DFT results

According to PBEsol, URhSn5 [P4/mmm] has an average DOS within approximately ±0.2 eV of the Fermi level of 1.403 states/eV per atom, a spin polarization near the Fermi level of 55.92 % and a maximum local spin moment of 2.157 Bohr magnetons. At the PBEsol+SOC level, GdPd2In3 [P6/mmm] shows a total magnetic moment per atom of 1.18 μB/atom. At the PET-MAD-S 1.6 (machine-learned potential) level, monoclinic GaAg2ScS4 [C2, monoclinic] (C2 atomic arrangement) shows a volume of 22.8 Å^3/atom. At the PET-OMat-S (machine-learned potential) level, monoclinic Ni3Pt4Mn2Fe3 [P2/m, monoclinic] (remark: not the ground state) shows a frequency of the lowest Γ-point optical mode (negative values denote imaginary frequencies) of 66.06 cm-1. According to LDA, trigonal InNiTlF6 [P312, trigonal] has a total magnetic moment per atom of 0.22 μB/atom. According to PBEsol, orthorhombic Cd3PbSeTe3 [Pmm2, orthorhombic] ((001) in-plane biaxial strain of +0.5%) has an effective mass of electrons of 0.25 m0. At the r²SCAN level, tetragonal CuAuPd6 [P4/mmm, tetragonal] (uniaxial strain ∥ [001]: +1.2%) shows a unit cell dimension a of 3.886 Å, a c of 7.875 Å, a ρ_calc of 12.55 g cm⁻³, a mean nearest-neighbour distance of 2.718 Å, a minimum distance from Cu to its nearest neighbors of 2.708 Å and a first-shell Cu bond distance (max.) of 2.748 Å. According to r²SCAN, hexagonal Bi2NiNb6 [P-62m, hexagonal] has an average DOS within approximately ±0.2 eV of the Fermi level of 0.866 states/eV per atom. According to r²SCAN+D3(BJ), C4H8N3O4As [P1] (at 2 GPa) has a calculated band gap E_g of 3.66 eV. At the r²SCAN level, ZrAu4 [I4/m] (-1% biaxial strain in the (001) plane) shows a volume of 18.0 Å^3/atom. According to PBEsol, monoclinic Sc6C2N [C2/m, monoclinic] has a volume of 16.6 Å^3/atom. At the PBE0 level, orthorhombic KCsAs3 [Fmmm, orthorhombic] shows a calculated band gap E_g of 1.46 eV. According to HSE06, orthorhombic ordered Ba0.75Sr0.25O [Cmmm, orthorhombic] (remark: doubtful) has an effective mass of electrons of 0.51 m0. At the r²SCAN level, monoclinic La3POS2 [C2/m, monoclinic] shows a ⟨d_NN⟩ (P site, 4-fold coordination) of 2.817 Å. At the DSH level, C14H24Si2 [C2/m] shows a calculated band gap E_g of 7.67 eV. At the PET-MAD-S 1.6+D3(BJ) (machine-learned potential) level, rhombohedral NaClF6 [R-3, rhombohedral] shows a c44 of 14.07 GPa, a VRH Poisson's ratio of 0.366, an aggregate compressional wave velocity V_P of 3.512 km/s, a polycrystalline transverse sound velocity of 1.617 km/s and a θ_D from elastic constants of 235.7 K.